DFT results

Crystal & Space group & Theory & Theoretical band gap [eV] \\
\hline
Hf$_3$MnRuAlO & F$\bar{4}$3m, No. 216 & r²SCAN & 0.00 \\
ZrI$_2$Br & C2/m, No. 12 & HSE06 & 1.05 \\
K$_2$Ba$_2$SCl$_4$ & I4/mmm, No. 139 & r²SCAN & 3.04 \\
Zn$_5$Al$_6$SiO$_{16}$ & P2/m, No. 10 & HSE06 & 4.99 \\
ordered NaBa$_2$I$_{0.25}$Br$_{0.75}$O$_6$ & Pm$\bar{3}$m, No. 221 & HSE06 & 3.01 \\
C$_4$H$_2$O$_2$N$_4$Se$_9$ & C2, No. 5 & HSE06+D3 & 2.43 \\
In$_2$Si$_2$O$_7$ & C2/m, No. 12 & HSE06 & 4.72 \\
Li$_2$Fe$_2$Ru$_2$O$_9$ & Pbcn, No. 60 & HSE06 & 2.16 \\